Compound; Space group; Case; Functional; Remark; Result
HfZr3W2Re6; Cm; -; r²SCAN; -; "density 15.24 g/cm³; energy above competing phases -2 meV/atom; cohesive energy 7.41 eV/atom; states at Fermi level 0.85 per eV per atom"
Ag2 Hf1 O5 Si1; #14; -; r²SCAN; -; volume 12.6 Å³/atom
Co3 Ru1 Y2; #166; no spin; r²SCAN; -; volume 15.4 Å³/atom
Ge1 Nb2; #62; no spin; r²SCAN; -; "density 8.36 g/cm³; cohesive energy 6.09 eV/atom; states at Fermi level 0.367 per eV per atom"
Al1 Ga1 Pd1; #129; -; r²SCAN; -; net moment 0.00 μB/atom
Ga1 O6 Sn1 Ta1; #30; -; r2SCAN+rVV10; -; computed band gap 3.79 eV
Co4 Ga1 Mn2; #166; -; r²SCAN; -; net moment 1.60 μB/atom
Al1 Bi1 Sc2 Te5; #11; -; r2SCAN+rVV10; -; "density 5.40 g/cm³; energy above competing phases 26 meV/atom; cohesive energy 3.98 eV/atom"
Mg5 S2 Se3; #166; -; r2SCAN+rVV10; -; volume 19.1 Å³/atom
La1 Si3 Sn3; #129; -; r²SCAN; -; net moment 0.00 μB/atom
Ag2 Au1 Bi2 Cs3; #12; -; HSEsol; -; net moment 0.00 μB/atom
Al3 Ir1 Mo1; #166; -; r²SCAN; -; volume 15.4 Å³/atom
Mg2VSe4F; Pnnm; -; r2SCAN+rVV10; -; net moment 0.00 μB/atom
Fe1 O5 Ru1 Sc1; #14; -; r2SCAN+U; -; "density 5.50 g/cm³; energy above competing phases 94 meV/atom"
Mn1 N2 Ti4; #63; (023) facet; r²SCAN; -; surface energy 2.08 J/m2
PdTiO2; P21/m; -; r2SCAN+U; the magnetic order is undecided; net moment 0.06 μB/atom